formula & symmetry & method & theoretical layer band gap [eV] \\
\hline
Al(OH)3 & P21/c & DFT-HSE06 & 6.17 \\